DFT results

Within PBE+D3, a phosphorus dopant on an oxygen site (P$_{O}$) (site 3 of 8) in CdZn$_3$O$_4$ [P3m1] (site fraction 1/24) is found to have a net spin moment of the cell of 1.055 μB and a largest spin moment on one atom of 0.500 μB.

A neutral calcium vacancy (V$_{Ca}$) in fluorite CaF$_2$ (calculated in a cell of 24 atoms) was studied in r²SCAN+D3(BJ)-ATM, where its net spin moment of the cell equals 2 μB and its largest spin moment on one atom equals 0.199 μB.

A silicon dopant on a gallium site (Si$_{Ga}$) (site 1 of 2) in Ga$_2$AlAs$_3$ [P3m1] (site fraction 1/8) was studied in r²SCAN (remark: doubtful), where its net spin moment of the cell equals 0.316 μB and its largest spin moment on one atom equals 0.030 μB.

Within GGA-PBEsol, a neutral oxygen vacancy (V$_{O}$) (next to 1 Ti) in Ba$_2$TiSnO$_6$ [Amm2] (calculated in a cell of 30 atoms) (remark: doubtful: the moment doesn't fit the electron count, so bands are partly filled on this k-mesh) is found to have a net spin moment of the cell of 0.919 μB and a largest spin moment on one atom of 0.146 μB.

Within rev-vdW-DF2, a neutral interstitial hydrogen atom (H$_{i}$) in Mo$_2$STe$_3$ [P3m1] (calculated in a cell of 24 atoms) (remark: doubtful) is found to have a net spin moment of the cell of 0.142 μB and a largest spin moment on one atom of 0.035 μB.

A neutral O vacancy (site 3 of 3) in Ruddlesden–Popper Sr3Ti2O7 [I4/mmm] (48-atom cell) was studied in r²SCAN+rVV10 (remark: doubtful: the moment doesn't fit the electron count, so bands are partly filled on this k-mesh), where its net spin moment of the cell equals 1.556 μB and its largest spin moment on one atom equals 0.189 μB.

A barium dopant on an yttrium site (Ba$_{Y}$) in y-Y$_2$Si$_2$O$_7$ (site fraction 1/8) was studied in DFT-LDA, where its net spin moment of the cell equals 1 μB and its largest spin moment on one atom equals 0.370 μB.

Al substituting for Ti in Na2TiMoO6 [R3] (1 in 4) was studied in optB86b-vdW (remark: doubtful), where its net spin moment of the cell equals 0.333 μB and its largest spin moment on one atom equals 0.027 μB.

V substituting for W in WMoSe4 [P-6m2] (1 in 4) was studied in GGA-PBE (remark: doubtful: the moment doesn't fit the electron count, so bands are partly filled on this k-mesh), where its net spin moment of the cell equals 0.641 μB and its largest spin moment on one atom equals 0.436 μB.

A nitrogen dopant on a carbon site (N$_{C}$) (next to 1 Si) in ZrSiC$_2$ [R3m] (biaxially strained by +3.6% in the ordered crystal's own (0001) plane, 1 out of 14) was studied in mBJ (remark: doubtful), where its net spin moment of the cell equals 0.473 μB and its largest spin moment on one atom equals 0.038 μB.

An antimony dopant on a tellurium site (Sb$_{Te}$) (site 4 of 5) in Zn$_6$SeTe$_5$ [P3m1] (Sb doping level: 6.67%) was studied in GGA-PBE (remark: doubtful), where its net spin moment of the cell equals 0.415 μB and its largest spin moment on one atom equals 0.059 μB.

Within GGA-PBEsol, a phosphorus dopant on an oxygen site (P$_{O}$) (next to 3 Mg and 3 Zn) in MgZnO$_2$ [C2/m] (site fraction 1/16) is found to have a net spin moment of the cell of 0.999 μB and a largest spin moment on one atom of 0.205 μB.

V substituting for W in WSeTe [P63mc] (under -1.5% of biaxial strain in the (0001) plane, 1 in 8) was studied in GGA-PBE (remark: doubtful: the moment doesn't fit the electron count, so bands are partly filled on this k-mesh), where its net spin moment of the cell equals 0.540 μB and its largest spin moment on one atom equals 0.342 μB.

Neutral interstitial boron (B$_{i}$) in AlBP$_2$ [P$\bar{4}$m2] (calculated in a cell of 32 atoms) was studied in PBE+D3(BJ), where its net spin moment of the cell equals 1 μB and its largest spin moment on one atom equals 0.394 μB.

A neutral arsenic vacancy (V$_{As}$) (site 1 of 2) in Al$_4$PSbAs$_2$ [I$\bar{4}$] (calculated in a cell of 32 atoms) was studied in GGA-PBEsol (remark: doubtful), where its net spin moment of the cell equals 0.331 μB and its largest spin moment on one atom equals 0.026 μB.

A neutral Ba vacancy (site 2 of 2) in Ba2SrTi3O9 [P4mm] (30-atom cell) was studied in GGA-PBEsol (remark: doubtful: the moment doesn't fit the electron count, so bands are partly filled on this k-mesh), where its net spin moment of the cell equals 1.687 μB and its largest spin moment on one atom equals 0.139 μB.

Within GGA-PBE, As substituting for O in Li8S3O [Pm-3m] (1 in 4) is found to have a net spin moment of the cell of 0.999 μB and a largest spin moment on one atom of 0.294 μB.

Within PBE+D3(BJ), a nitrogen dopant on a selenium site (N$_{Se}$) in InGaSeTe [R3m] (biaxially strained by +1% in the ordered crystal's own (0001) plane, 1 out of 7) (remark: doubtful) is found to have a net spin moment of the cell of 0.149 μB and a largest spin moment on one atom of 0.015 μB.

A cobalt dopant on a manganese site (Co$_{Mn}$) in LiMnPO$_4$ [I$\bar{4}$] (site fraction 1/5) was studied in GGA-PBEsol, where its net spin moment of the cell equals 23 μB and its largest spin moment on one atom equals 3.946 μB.

Within GGA-PBE, a neutral Y vacancy (site 2 of 3) in Y3Sc4InN8 [Pmmm] (32-atom cell) (remark: doubtful: the moment doesn't fit the electron count, so bands are partly filled on this k-mesh) is found to have a net spin moment of the cell of 0.564 μB and a largest spin moment on one atom of 0.113 μB.

Zn substituting for B in calcite-type scandium borate [R-3c] (1 in 8) was studied in GGA-PBE, where its net spin moment of the cell equals 1 μB and its largest spin moment on one atom equals 0.140 μB.

Within GGA-PBEsol, a manganese dopant on an iridium site (Mn$_{Ir}$) in IrSi [P2$_1$3] (site fraction 1/16) (remark: doubtful: the moment doesn't fit the electron count, so bands are partly filled on this k-mesh) is found to have a net spin moment of the cell of 1.546 μB and a largest spin moment on one atom of 1.188 μB.

An antimony dopant on a sulfur site (Sb$_{S}$) in a sheet of HfS$_2$ (Sb doping level: 4.17%) was studied in GGA-PBE (remark: doubtful), where its net spin moment of the cell equals 1 μB and its largest spin moment on one atom equals 0.221 μB.

A neutral nitrogen vacancy (V$_{N}$) (next to 3 Al and 1 In) in InAlN$_2$ [R3m] (calculated in a cell of 28 atoms) was studied in PBE+D4 (remark: doubtful), where its net spin moment of the cell equals 0.003 μB and its largest spin moment on one atom equals 0.000 μB.